PBEsol on r²SCAN geometries gives Ge-for-Ni substitution in amorphous Ni₆₀Nb₄₀ (avg. over sites) (remark: not checked against measurements; a learned potential made the glass; only 2 sites gave a value; sites were chosen for an easy hop of the host's atom) a binding energy to a neighbouring Ni vacancy (positive if they attract) of 0.22 eV and a barrier to hop into a neighbouring Ni vacancy of 0.16 eV.
PBEsol on r²SCAN geometries gives In-for-Ni substitution in amorphous Ni₅₀Zr₅₀ (avg. over sites) (remark: not checked against measurements; a learned potential made the glass; only 1 site gave a value; sites were chosen for an easy hop of the host's atom) a binding energy to a neighbouring Ni vacancy (positive if they attract) of 0.18 eV and a barrier to hop into a neighbouring Ni vacancy of 0.35 eV.